DFT results

formula & system & functional & remark & result \\
\hline
otherwise H-covered Si(001)-2×1 with rebonded SB steps & reaction SiH2I2(g) → SiH2I* + I* (dissociative adsorption) at two neighbouring rebonded atoms at a step's foot (bare Si and bare Si), 4.73 nm² cell & RPBE//r2SCAN+rVV10 & not checked against measurements & ΔE_ads before reaction (negative if bound) -0.05 eV; overall reaction energy, from the separated reactants to the product -1.89 eV \\
hydroxylated α-cristobalite SiO2(101) with 4.9 single silanols per nm² & reaction O-H* + SiH2(NHtBu)2 → O-SiH2(NHtBu)* + tBuNH2 (first ligand exchange), surface supercell of 1.63 nm² & ωB97M-V//r2SCAN+rVV10 & not checked against measurements & ΔE_ads before reaction (negative if bound) -1.12 eV; energy of the separated products relative to the separated reactants -1.16 eV; ΔE_rxn from the separated reactants to the adsorbed products, prior to desorption -1.68 eV; energy cost of desorbing the gaseous product from the surface 0.52 eV \\